1. HfMoS₈Sn₂ (C2/m, monoclinic): r²SCAN smallest first-neighbour distance of hafnium 2.549 Å, d_max from Hf to its first coordination shell 2.555 Å